MnGeS2 in C2/m (-1.5% (001) biaxial strain) was studied in WC, where its net magnetic moment equals 0.0 μB/atom.